Simulation summary

## monoclinic CaLaAgSe3 in P21/m, (001) slab, d_slab = 17.9 Å
hybrid DFT (HSE06) results
computed smallest direct gap: 1.696 eV

## CaAl2Se4 in I422
HISS results
computed smallest direct gap: 4.324 eV

## trigonal Mg2Al2S3Te2 in P-3m1, two-dimensional crystal, number of layers: 2
sX-LDA results
computed smallest direct gap: 3.279 eV

## ZnIn4P4S in R3m
PBEsol+U results
computed smallest direct gap: 0.516 eV

## orthorhombic Mg2CdSe2Te in Cmc21, (100) slab, d_slab = 13.0 Å
hybrid DFT (HSE06) results
computed smallest direct gap: 3.089 eV

## orthorhombic SnO in Pca21, two-dimensional crystal, thickness 1 layer
EV93 results
computed smallest direct gap: 3.025 eV
experimental value: bulk SnO (P4/nmm): smallest direct gap 2.27 eV

## monoclinic Y2AuP2O in C2/m, (110) slab, d_slab = 7.7 Å
hybrid DFT (HSE06) results
computed smallest direct gap: 0.978 eV

## rhombohedral Y2NiZnO6 in R-3, (11-20) slab, d_slab = 10.9 Å
hybrid DFT (HSE06) results
computed smallest direct gap: 2.163 eV